r2SCAN+rVV10 gives Nb3B2(100) (P4/mbm) on a Cu(111) (Fm-3m) substrate an interfacial work of separation of 3.38 J/m², a minimum interfacial distance of 2.13 Å and a Φ(film) − Φ(substrate) of -0.943 eV. r2SCAN+rVV10 predicts that Sn(110) (I4_1/amd) on a SrPd2(111) (Fd-3m) substrate has an interfacial work of separation of 2.15 J/m², a minimum interfacial distance of 2.53 Å and a Φ(film) − Φ(substrate) of 1.64 eV. HSE06 with r2SCAN's spin-orbit shift gives a bilayer with WS2 on top of Bi2Te3 a computed band gap E_g of the top layer of 2.04 eV. r2SCAN+rVV10 with HSE06 band edges gives WTeS on MoTe2 (remark: this method failed a lab check: barrier for holes) a valence band step from the top layer to the bottom layer of 0.868 eV.